compound & symmetry & system & method & result \\
\hline
4H-SiC & P6$_3$mc, No. 186 & pair made of Ge at the Si position and H in an interstitial position, 4H polytype, charge +1, Cs symmetry, local vibrational mode: the highest of 2, mainly a stretch of C-H & r2SCAN & harmonic wavenumber 2742 cm-1; harmonic frequency with the defect's H replaced by D 2017 cm-1; harmonic frequency with ¹³C replacing one ¹²C atom 1.11 Å from the defect's H 2734 cm-1 \\
N-N bond scission in adsorbed N$_2$ to give 2 N* on Ir(111) & - & - & rev-vdW-DF2 & N···N distance in the TS, breaking bond 1.79 Å; ν$_{imag}$ of the transition state (magnitude, slab frozen) 563 cm-1; Q$_{ads}$^TS (Bader, net) -1.05 e; zero-point energy contribution to the forward activation barrier -0.08 eV \\